Calculations on N_i–Sn_Si in silicon-I (charge -1, Cs symmetry, local vibrational mode: the highest of 3) with HSE06 at r2SCAN's lattice yield a harmonic frequency calculated in the 64-atom host supercell with one k-point of 930 1/cm.
With r2SCAN+rVV10, we obtain for a gain peak (mostly the bend of CH bonded to two C and Ru; the higher in wavenumber of 2 such) in the infrared difference spectrum (after less before, reacting groups only, field normal to the surface, 20 cm-1 line width) of the step O-H* + Ru(EtCp)(dmpd) → O-Ru(EtCp)* + Hdmpd (dmpd = 2,4-dimethylpentadienyl) on α-cristobalite SiO2(101) surface with 4.9 single silanol groups per nm² (1.6 nm² cell) (remark: such values missed their lab check in r2SCAN+rVV10; the product may have lower forms) a harmonic wavenumber of 1394 1/cm.